Computed values

triclinic C38H30Ge2O2Pt (#2) by r2SCAN+rVV10 → hole mass 4° off [01−1] 5.2 mₑ, hole mass 23° off [1−10] 13 mₑ, hole effective mass at 22° from the a axis 24 mₑ